* Ta2RuPt (C2/m): r2SCAN reflectance at 450 nm 51 %, reflectance at 550 nm 56 %, reflectance at 633 nm 57 %, reflectance at 650 nm 58 %
* Ti4TaCo5 (P4/mmm): r2SCAN formation energy -0.36 eV atom⁻¹
* Ba2Zn4InGa3 (P-4m2): r2SCAN rigidity modulus 33.6 GPa, Young's modulus (Y) 82.8 GPa, Poisson ratio 0.23, density 6.27 g/cm^3, inverse volume compressibility 51.3 GPa, universal anisotropy index A^U 0.36
* ScPd15Cu4 (P4/mmm): r2SCAN formation energy -0.22 eV atom⁻¹
* CeH2Cl6 (C2/c): r2SCAN+rVV10 per-atom electron population of the occupied Ce(5d) states 2.0, per-atom electron population of the occupied Ce(4f) states 0.9, mean energy of the filled cerium 4f states measured from the valence band edge -0.88 eV, per-atom electron population of the occupied H(1s) states 0.4, mean energy of the filled hydrogen 1s states measured from the valence band edge -4.50 eV, per-atom electron population of the occupied Cl(3p) states 5.3
* Sc6MoBi2 (P-62m): r2SCAN per-atom electron population of the occupied Bi(6p) states 4.1, mean energy of the filled bismuth 6p states measured from the Fermi level -3.06 eV
* Ce3Ir2B2N3 (I4/mmm): r2SCAN N(E_F) including spin-orbit coupling 0.54 per eV per atom
* Bi3Mg2Nb3O14 (R-3m): r2SCAN rigidity modulus 82.5 GPa, Young's modulus (Y) 211 GPa, Poisson ratio 0.28, density 6.94 g/cm^3, inverse volume compressibility 159 GPa, universal anisotropy index A^U 0.04
* ZrW2O8 (Pmn21): r2SCAN electron band mass 0.88 mₑ
* Ca3In2Sn (Cmmm), 119Sn Mössbauer spectrum: r2SCAN isomeric shift of Sn referred to CaSnO3 or SnO2 2.13 mm/s, quadrupole splitting (QS) at the Sn site -1.02 mm/s, tin electric field gradient (V_zz) 12.3 ×10²¹ V/m², quadrupole asymmetry parameter for tin 0.10
* Zn12InGa7 (R-3m): r2SCAN indium electric field gradient (V_zz) -4.45 ×10²¹ V/m², quadrupole asymmetry parameter for indium 0.00, unsigned quadrupole coupling constant (QCC) of In 83.1 MHz, highest In NQR frequency 13.9 MHz
* Ag3SiS4 (I-42m): r2SCAN silicon electric field gradient (V_zz) 0.04 ×10²¹ V/m², sulfur electric field gradient (V_zz) 7.59 ×10²¹ V/m², quadrupole asymmetry parameter for sulfur 0.13, unsigned quadrupole coupling constant (QCC) of S 12.7 MHz, highest S NQR frequency 6.39 MHz